With HISS, we obtain for HfRhAgSn (space group F-43m) an average volume per atom of 17.7 Å³/atom.

With PBEsol, we obtain for BiLaO3 (space group P-3m1, No. 164) an enthalpy of formation of -2.38 eV atom⁻¹.

Calculations on As4Ba3Cu2Mg2 (space group P-3m1, No. 164) (uniaxial ε_[11-20] = +2%, ε_⊥ = 0) with PBEsol+D3 yield a calculated energy band gap of 0.21 eV.

Calculations on WTaPd4 (space group P4/mmm) with EAM (force field) (remark: doubtful: it relaxed to a cell whose proportions differ from the given one's by over 8%; without LO-TO splitting) yield a highest-frequency Γ mode without LO–TO splitting of 184 cm^-1.